DFT results

| crystal | symmetry | theory | result |
|---|---|---|---|
| orthorhombic MgGe$_{14}$MoO$_{32}$ | Cmmm, No. 65 | DFT-HSE06 | theoretical band gap 3.08 eV |
| monoclinic Cs$_{5}$GdO$_{4}$ | P2$_{1}$, No. 4 | DFT-r2SCAN | theoretical least direct gap 2.17 eV |
| (01$\bar{1}$3) trigonal K$_{3}$Bi$_{4}$Te$_{8}$ surface | P$\bar{3}$m1, No. 164 | DFT-r2SCAN | surface energy 0.20 J/m² |
| (0001) trigonal Ag$_{11}$Sb surface | P$\bar{3}$m1, No. 164 | RPBE | adsorption energy of S by RPBE -0.39 eV |
| Rh3SnSi2 | Cmcm | DFT-r2SCAN | density 8.51 g/cm³; energy above competing phases 86 meV/atom; cohesive energy 5.48 eV/atom; states at Fermi level 0.37 per eV per atom |
| ZnB2S4 | P21 | DFT-HSE06 | theoretical band gap 3.11 eV |
| rhombohedral ordered Ba$_{0.5}$Sr$_{0.5}$TiO$_{3}$ | R3m, No. 160 | DFT-r2SCAN | formation energy -3.43 eV per atom |
| tetragonal CsLiCdS$_{2}$ | I$\bar{4}$m2, No. 119 | DFT-r2SCAN | electronic permittivity by r2SCAN 4.25 |